Calculated properties

Crystal, Space group, Functional, Result
BeCu₂GeTeSe₃, "P1, #1", r2SCAN, hole eff. mass (directional harmonic avg.) 0.223 m_0; frequency of the highest optical mode at Γ in the computed cell 463.9 cm⁻¹; mixing energy relative to BeCu₂GeTe₄ and BeCu₂GeSe₄ in the I4̄ structure 15.32 meV per atom
AgRhO2, P63/mmc, PET-MAD-S 1.6 (machine-learned potential), directionally averaged lattice thermal conductivity κL at room temperature 56.13 W m⁻¹ K⁻¹; in-plane (⊥ c) lattice thermal conductivity at room temperature 67.26 W m⁻¹ K⁻¹; κL along the c axis at room temperature 33.88 W m⁻¹ K⁻¹; isotropic average of the lattice thermal conductivity tensor at room temperature in the absence of isotopic disorder 56.81 W m⁻¹ K⁻¹
MgMn3STe3, C2, PBEsol+SOC, net magnetic moment μ 0.00 Bohr magnetons per atom
Nb₃WS₈, "R3̄m, #166", r²SCAN+D3(BJ), enthalpy of formation -1.10 eV atom⁻¹